| Formula | Space group | Case | Theory | Remark | Total magnetization of the cell [Bohr magnetons] | Highest spin moment of any atom [Bohr magnetons] |
|---|---|---|---|---|---|---|
| ordered Ge₀.₇₅Si₀.₂₅ | P3m1 | Mn_Si, site fraction 1/9 | DFT (PBE) | doubtful: the moment doesn't fit the electron count, so bands are partly filled on this k-mesh | 3.5 | 3.333 |